crystal; space group; case; theory; remark; isotropic component of the tin-119 hyperfine tensor [MHz]; anisotropic ¹¹⁹Sn hyperfine coupling constant b (A∥ = a + 2b) [MHz]
rutile tin(IV) oxide; #136; Fe-for-Sn substitution (Fe_Sn), charge 0, spin 2, about D2h symmetry, nucleus: Sn with 6 O at 2.05 to 2.11 Å, 3.16 Å from the atom with the most spin, mean of 2 alike; DD-PBE0 on HSE06 geometries; the isotropic part lacks core polarization; -61.4; -2.64
zincite (zinc monoxide); -; vacancy–Sn complex (V_Zn–Sn_Zn), charge +2, spin 1, about Cs symmetry, nucleus: Sn with 5 O at 1.93 to 2.33 Å, part of the defect, 4.42 Å from the atom with the most spin; HSE06 hybrid DFT; the isotropic part lacks core polarization; 6.12; -0.22
c-elemental silicon; -; Si–Sn complex (Si_i–Sn_Si), charge +1, spin 1/2, about Cs symmetry, nucleus: Sn with 5 Si at 2.52 to 2.68 Å, part of the defect, 2.68 Å from the atom with the most spin; DD-PBE0 on HSE06 geometries; "this charge is never the stable one; rough, as it's sensitive to the k-mesh; the isotropic part lacks core polarization"; -24.4; -3.42
α-aluminum(III) oxide; -; Sn-for-Al substitution (Sn_Al), charge 0, spin 1/2, about C3 symmetry, nucleus: Sn with 6 O at 2.07 to 2.21 Å, part of the defect and with the most spin; r²SCAN on HSE06 geometries; "this charge is never the stable one; the isotropic part lacks core polarization"; -26187; -66.9
quartz (silicon(IV) oxide); #154; Sn–C complex (Sn_Si–C_O), charge -1, spin 1/2, about C1 symmetry, nucleus: Sn with 3 O at 1.96 Å and 1 C at 2.02 Å, part of the defect, 2.02 Å from the atom with the most spin; PBEsol on HSE06 geometries; the isotropic part lacks core polarization; 729; -35.2